r²SCAN predicts that Mo on a Ni site at the Σ5 (310)[001] symmetric tilt grain boundary of CaF2-type NiSi2 (Ni substitutional site, 2.3 Å off the boundary plane, 1 solute/0.92 nm²) (remark: not checked against measurements) has an impurity segregation energy with respect to a substitutional lattice site in bulk NiSi2 (negative if bound) of 0.42 eV.